* cubic MnFe3Si4 in Im-3m: DFT (r2SCAN) E_f -0.25 eV/atom
* tetragonal Na2Y2Hg3 in P4/mmm: r2SCAN+rVV10 E_f -0.41 eV/atom